| Compound | Symmetry | Theory | Result |
|---|---|---|---|
| Ti2Ni2Cu | P4/mbm | r2SCAN | DOS at E_F 0.80 per eV per atom |
| CaZnIn₅ | P4/mmm | r2SCAN | ħω_p (intraband, unscreened) 7.10 eV; lowest of the three principal unscreened plasma energies 6.67 eV; position of the lowest plasmon resonance 11.21 eV; −ε_1/ε_2 at 633 nm 1.3; solar absorptance of an opaque sample 21 %; daylight transmittance of a 10 nm film 22 % |